Simulation summary

PET-OMat-S (machine-learned potential) run on LiCoFeO₃ [C2] finished: incompressibility = 150 GPa
HSEsol run on SrCuPb [P63/mmc] (remark: doubtful: it relaxed to a cell whose proportions differ from the given one's by over 8%) finished: incompressibility = 44 GPa
DFT-PBEsol run on TiWMoCo [Imm2], constrained to the TiNbMoCo lattice finished: incompressibility = 190 GPa
DFT-PBEsol run on La₄In₅O₁₃ [Pbam] finished: incompressibility = 144 GPa
DFT-PBEsol run on Rh₂CuGe [Fm-3m] finished: incompressibility = 228 GPa
MACE-MPA-0 (machine-learned potential) run on LiMnPO [Pmma] finished: incompressibility = 52 GPa
DFT-HSE06 run on VIr₄Pd₃ [I4/mmm] finished: incompressibility = 288 GPa
PET-OMAD-S (machine-learned potential) run on LiAu₂Al [Fm-3m], constrained to the ZrAu₂Al lattice finished: incompressibility = 44 GPa
EAM (force field) run on WTa₅Al₂ [P-4m2] finished: incompressibility = 171 GPa
PET-MAD-S 1.6 (machine-learned potential) run on LaPtAuCd2 [P4/nmm] finished: incompressibility = 83 GPa
DFT-PBEsol run on Nb6Cu7 [R-3m] finished: incompressibility = 186 GPa
SevenNet-l3i5 (machine-learned potential) run on Ru₂Te [P6₃/mmc] finished: incompressibility = 152 GPa
SevenNet-0 (machine-learned potential) run on Rb₂NaTa₃S₉ [P-3m1] finished: incompressibility = 71 GPa
DFT-r2SCAN run on K₂HgSiSe₄ [I-42m], constrained to the K₂HgGeSe₄ lattice finished: incompressibility = 23 GPa
PET-OMat-S (machine-learned potential) run on LaFe2BiO6 [R-3] (remark: not the ground state) finished: incompressibility = 120 GPa
DFT-HSE06 run on Hf₃B₂ [P4/mbm], constrained to the Ta₃B₂ lattice finished: incompressibility = 283 GPa
MACE-MPA-0 (machine-learned potential) run on Pb₃CdSSe₃ [Cm] finished: incompressibility = 42 GPa
PET-OMat-S (machine-learned potential) run on Cu₃BiSe₄ [I-42m] finished: incompressibility = 58 GPa
DFT-PBEsol run on MgTaNi₂ [P4/mmm] finished: incompressibility = 116 GPa
MACE-MPA-0 (machine-learned potential) run on WNi8 [I4/mmm] finished: incompressibility = 211 GPa
DFT-PBEsol run on CdZr₃N [Cmcm] finished: incompressibility = 132 GPa
MACE-MPA-0 (machine-learned potential) run on Sc₅In₃ [C2/m] (remark: doubtful) finished: incompressibility = 63 GPa
DFT-r2SCAN run on NbCr₃Al₂C₂ [P3m1] finished: incompressibility = 195 GPa
PET-OMat-S (machine-learned potential) run on Mn₂Au₄Pd₃ [C2/m] (remark: not the ground state) finished: incompressibility = 129 GPa